Within r²SCAN, trigonal ordered Ge₀.₂₅Si₀.₇₅O₂ (P3₂21, no. 154) is found to have an electronic permittivity of 2.50, a lowest optical vibration at Γ of 64 cm⁻¹ and a highest vibration at Γ, with the longitudinal shift of 1202 cm⁻¹. monoclinic Cu₂Ga₂TeS₃ (C2, no. 5) was studied in r²SCAN, where its electronic permittivity equals 8.52.